amorphous In-Ga-Zn oxide (In:Ga:Zn = 1:3:2), O atom (bonded to 2 In and 2 Ga; 3.17 Å from the defect) at interstitial H (charge -1; as a hydroxyl; nearest metals Ga at 2.5 Å, Zn at 2.5 Å, Zn at 2.6 Å, Ga at 2.7 Å and In at 2.9 Å); r2SCAN (remark: not checked against measurements; a learned potential made the glass; metals trap two of the electrons, and in HSE06 such forms are almost never as stable as charge +1; includes a lasting rearrangement of the glass; without the cell's charged background, about 0.2 eV higher per unit of positive charge; with the core hole its sign may differ); initial-state O 1s binding energy relative to the average for oxygen in the defect-free film -0.14 eV; initial-state O 1s core-level shift (CLS) from the same atom's binding energy in the pristine structure 0.08 eV
W (Im-3m), Mn on W's site at the 1/2⟨111⟩ edge dislocation, Burgers vector 1/2⟨111⟩, line along ⟨112⟩, glide plane (110), one defect per 7.7 Å of line; PBEsol; separation between the most favourable binding site and the centre of the dislocation core 0.8 Å
amorphous In-Zn oxide (In:Zn = 5:1), O atom (bonded to 3 In; 3.91 Å from the defect) at an O vacancy holding one H (charge +1; as H on metal; the missing O was bonded to 3 In; nearest metals In at 2.1 Å, In at 2.3 Å, In at 2.4 Å, Zn at 3.1 Å and In at 3.8 Å); HSE06 on r2SCAN geometries (remark: such values missed their lab check; a learned potential made the glass); ¹⁷O quadrupolar coupling constant C_Q 3.64 MHz
Mg diffusion along the coincidence interface of Cu(111) with N-terminated wurtzite AlN(000-1), near-coincidence 13:9 cell, rotated through 13.9°, AlN layer under -2.2% and -2.2% in-plane strain; PBEsol (remark: the same calculation in r2SCAN missed its lab check; an idealized interface; the cell's two interfaces act on each other across the thin layer); Em(Mg_Cu–V_Cu) along [1̄01] 1.63 eV; Em(Mg_Cu–V_Cu) along [12̄1] 1.63 eV; barrier to magnesium migration by an interstitial or interstitialcy mechanism along [1̄01] 1.31 eV; barrier to magnesium migration by an interstitial or interstitialcy mechanism along [12̄1] 1.31 eV
ZrSiO₄ glass, reaction Si-O + NH3 → Si-NH2 + H-O of one molecule with one Si-O bond, single typical site, bond length 1.64 Å, target Si coordination: 4 O, leaving O coordination: 2 Si, bond angle at O: 120°, molecule alongside but not yet reacted; r2SCAN+rVV10 (remark: a learned potential made the glass; other bonds change too); separation between the Si under attack and the departing O 1.64 Å; distance between the attacked Si and the N of the molecule 3.43 Å; separation of the migrating hydrogen from the molecule-derived nitrogen 1.02 Å; separation between the departing oxygen and the hydrogen being transferred 2.67 Å
(101)-oriented alpha-cristobalite SiO₂ with 4.9 Q3 Si-OH surface sites per nm², band of the Ta-O stretch of OH bonded to Ta (one mode per cell) at the reacting site after the step Ta-O-H* + HfCl4 → Ta-O-HfCl3* + HCl (earlier: TaCl5 binds at O-H and loses Cl as HCl, then H2O replaces the grafted group's Cl with OH, releasing HCl (four times)), cell area 1.6 nm²; r2SCAN+rVV10 (remark: such values missed their lab check in r2SCAN+rVV10; the product may have lower forms; less sure, as it couples to atoms that were held); harm. freq. 760 cm^-1
amorphous In-Ga-Zn-O (In:Ga:Zn = 1:1:4), O atom (bonded to 1 In and 3 Zn; 2.88 Å from the defect) at an O vacancy holding one H (charge -1; as H on metal; the missing O was bonded to 1 Ga and 2 Zn; nearest metals Zn at 1.4 Å, Ga at 1.8 Å, Zn at 2.0 Å, Zn at 3.4 Å and In at 3.6 Å); HSE06 on r2SCAN geometries (remark: such values missed their lab check; a learned potential made the glass; it may ionize in a larger cell; metals trap two of the electrons, and in HSE06 such forms are almost never as stable as charge +1); ¹⁷O quadrupolar coupling constant C_Q -2.62 MHz
CuAu-I ordered In₀.₅Ga₀.₅As (P4̄m2), point defect Ag(Ga), N↑ − N↓ equivalent to 0 μB at q = 0 and 1 μB at q = -1; r2SCAN (remark: the spin is unsure; from an extrapolated curve; such barriers missed their lab check, and real ones can be far lower); classical hole trapping barrier from configuration-coordinate potential energy curves, defect charge -1 before capture 0.02 eV
amorphous In-Ga-Zn-O (In:Ga:Zn = 2:1:2), Ga atom (bonded to 4 O; to 5 O without the defect; 2.06 Å from the defect) at an O vacancy (charge +2; the missing O was bonded to 2 In, 1 Ga and 1 Zn; nearest metals Ga at 2.1 Å, Zn at 2.4 Å, In at 2.4 Å, In at 2.7 Å and Ga at 3.0 Å); r2SCAN (remark: not checked against measurements; a learned potential made the glass; includes a lasting rearrangement of the glass; without the cell's charged background, about 0.2 eV higher per unit of positive charge; with the core hole its sign may differ); initial-state Ga 1s binding energy relative to the average for gallium in the defect-free film 0.27 eV; initial-state Ga 1s core-level shift (CLS) from the same atom's binding energy in the pristine structure 0.34 eV
OH-saturated 4H-SiC(0001), each outermost Si carrying one OH, ordered monolayer of the silanetriol C6H7F9O3Si (O-H* + R-Si(OH)3 → O-Si(OH)2R* + H2O, R = 1H,1H,2H,2H-perfluorohexyl), coverage 2.44 molecules nm⁻², 1 per surface cell; optB88-vdW on rev-vdW-DF2 geometries (remark: this kind of calculation missed its lab check; on the hexagonally stacked one of this polytype's two terraces; such changes were mostly too negative; the silanes aren't cross-linked; the uncoated slab has two close forms, which differ in work function); WF shift vs. uncoated substrate (flat-band vacuum-level step) 1.66 eV
Al-terminated NiAl(100) slab with one Sn atom substituted for Al in its uppermost atomic plane; BEEF-vdW on rescaled rev-vdW-DF2 geometries (remark: the same calculation in rev-vdW-DF2 missed its lab check on pure metals; the clean slab may be magnetic); ΔE_sub for host + α-Sn(s) → Sn-substituted host + Al(s) -0.27 eV
hydroxylated monoclinic HfO2(-111), with 2.3 terminal OH, 2.3 bridging OH and 2.3 H2O per nm², surface O atom (bonded to Hf, and to Si of the adsorbate; accepting an H bond from O; 0.3 Å below the adsorbate-free surface's top heavy atom) beside the adsorbed product of the step O-H* + SiH3(NiPr2) → O-SiH3* + HNiPr2, coverage 0.76 per nm²; r2SCAN ΔSCF on r2SCAN+rVV10 geometries (remark: its lab check passed, but had no case like this; the product may have lower forms); EB(O 1s) (adsorbate-free surface E_vac = 0, calibrated to one experimental line) 535.64 eV; ΔBE(O 1s) vs. the substrate peak 0.90 eV; initial-state contribution to the O 1s core-level shift relative to the substrate peak 0.20 eV; final-state contribution to the O 1s core-level shift relative to the substrate peak 0.70 eV
IrO₂ (P4₂/mnm), C hopping between interstitial positions, in its equilibrium configuration C kicks out a host O atom and occupies its site; PBEsol on rescaled r2SCAN geometries (remark: not checked against measurements); [001] migration barrier ΔE_mig without zero-point vibrational energy (ZPVE) 2.06 eV; Em along [001] (incl. r2SCAN ZPE) 2.03 eV
rhombohedral LaAlO₃ (R3̄c), point defect Mo(Al), each chemical potential set to the energy per atom of the pure element; r2SCAN with HSE06 band edges (remark: not checked against measurements); defect formation energy E^f for a mid-gap Fermi level 4.11 eV; ground-state defect charge for EF − EV = Eg/2 2 e
amorphous In-Ga-Zn-O (In:Ga:Zn = 2:1:3), In atom (with a share of the trapped electrons; neighbours O at 2.09, 2.14, 2.16 and 2.54 Å; nearest metal Zn at 2.52 Å; 1.72 Å from the defect) at an O vacancy (charge 0; the missing O was bonded to 3 In and 1 Zn; nearest metals In at 1.7 Å, Zn at 1.9 Å, In at 2.5 Å, In at 2.6 Å and In at 3.2 Å); r2SCAN (remark: such values missed their lab check, which had only other elements; a learned potential made the glass; includes a lasting rearrangement of the glass); ¹¹⁵In nuclear quadrupole coupling constant (C_Q) 395 MHz; asymmetry parameter of the nuclear quadrupole interaction 0.48
formation of MoH(C₆H₆)Cl(CO)₂ from Mo(C₆H₆)(CO)₂ and HCl by gas-phase oxidative addition; ωB97M-V//ωB97X-D3(BJ) (remark: this method missed its lab check on activation energies; part of the path wasn't followed, so the barrier may be higher); enthalpy barrier at 298 K for the singlet channel relative to the free reactants -56.7 kJ mol⁻¹
TaSi₂ (P6₂22), point defect Pd(Si); r2SCAN; q_Bader(Pd) -0.85 e; Pd magnetic moment 0 μB; relaxation volume 5.3 Å3; nearest Pd–Si separation 2.52 Å; nearest Pd–Ta separation 2.70 Å
monoclinic Ga₂O₃, point defect Hg(Ga), charge +1, spin 1, on the Ga site with 6 O at a mean 2.00 Å, about Cs symmetry, nucleus: Ga with 4 O at 1.82 to 1.86 Å, 3.39 Å from the atom with the most spin, mean of 2 alike; HSE06 (remark: the isotropic part lacks core polarization); isotropic hf interaction constant a of ⁶⁹Ga -19.2 MHz; dipolar hyperfine coupling T(⁶⁹Ga) (A∥ = A_iso + 2T) 0.95 MHz
diffusion of Pt through the fcc Ir lattice; r2SCAN (remark: this method missed its lab check); Q = E_f + Em (E_f = 0 if no defect must form) 4.16 eV
HF-exposed β-Si₃N₄(0001) with 6.0 NH₂/nm² and 6.0 NH/nm², after 0.7 HF/nm² had adsorbed, removal of one surface atom as NH3(g), 1.50 nm² surface cell; rev-vdW-DF2//r2SCAN+rVV10 (remark: not checked against measurements; an upper bound); ΔE_rem (minimum over sites found, any ligands supplied by the surface) 0.22 eV
amorphous In-Ga-Zn-O (In:Ga:Zn = 2:3:1), O atom (bonded to 3 Ga; 3.32 Å from the defect) at an O vacancy holding one H (charge -1; as H on metal; the missing O was bonded to 1 In, 2 Ga and 1 Zn; nearest metals Zn at 1.6 Å, Ga at 2.0 Å, Ga at 2.1 Å, In at 2.5 Å and Ga at 2.9 Å); LAK on r2SCAN geometries (remark: such values missed their lab check; a learned potential made the glass; it may ionize in a larger cell; metals trap two of the electrons, and in HSE06 such forms are almost never as stable as charge +1); ¹⁷O quadrupolar coupling constant C_Q 4.93 MHz
transition state of the gas-phase reaction Si(CH3)2(N(CH3)2)2 + Si(NH2)(OSiH3)3 → Si(CH3)2(NH2)(N(CH3)2) + Si(OSiH3)3(N(CH3)2), singlet path; second reactant: a molecular model of an amino group on oxide; surface modeled: silicon oxynitride; ωB97X-D3(BJ); Si-N distance (shorter breaking bond) 1.92 Å; Si-N Mayer bond order (shorter breaking bond) 0.84; Si-N distance (longer breaking bond) 2.14 Å; Si-N Mayer bond order (longer breaking bond) 0.49; Si-N bond distance, shorter forming bond 1.84 Å; Mayer bond order between Si and N in the shorter forming bond 0.82
surface obtained by adding 3.1 HF units per nm² to clean Ge(100) with p(2×2) dimer buckling, recoil ejection of GeF from the surface, single 6.811 eV recoil event, entire GeF fragment knocked perpendicularly away from the surface, initially held by 3 Ge–Ge bonds with its Ge atom 1.66 Å lower than the highest atom, lateral cell area 1.28 nm², 0 K; r2SCAN molecular dynamics; peak restoring force on the GeF group 3.45 eV/Å; vertical displacement of GeF at maximum force 0.99 Å; polar ejection angle θ of GeF at the moment of escape 34 deg; in-plane translational energy of GeF on leaving the surface 0.35 eV; kinetic energy of the GeF group about its centre of mass as it comes free 0.06 eV; Ek(slab) when the GeF gets clear of the surface 0.39 eV
ordered Sc₀.₁₂₅Al₀.₈₇₅N (Cm), point defect Agᵢ, alloy with an ordered atomic arrangement; HSE06; minimum Ag–N interatomic distance in charge state +2 1.97 Å; minimum Ag–N interatomic distance in charge state +1 2.04 Å; minimum Ag–N interatomic distance in charge state -1 2.12 Å